{"compound": "barium diselenide", "space_group": "No. 15", "system": "temperature: 600, bands: hse06, carriers: electrons, doping: 19", "method": "r2SCAN's bands fitted to HSE06's (with spin-orbit coupling)", "input bandgap (HSE06+SOC) [eV]": 1.58}
{"compound": "CuAuGaAlTe4", "space_group": "I-4", "system": "temperature: 600, bands: hse06, carriers: holes, doping: 19", "method": "r2SCAN's bands fitted to HSE06's (with spin-orbit coupling)", "input bandgap (HSE06+SOC) [eV]": 1.06}
{"compound": "Y3Au3Sb4", "space_group": "I-43d", "system": "temperature: 600, bands: hse06, carriers: holes, doping: 19", "method": "r2SCAN's bands fitted to HSE06's (with spin-orbit coupling)", "input bandgap (HSE06+SOC) [eV]": 0.87}
{"compound": "SrY₂Te₄", "space_group": "No. 10", "method": "r2SCAN's bands fitted to HSE06's (with spin-orbit coupling)", "input bandgap (HSE06+SOC) [eV]": 1.04}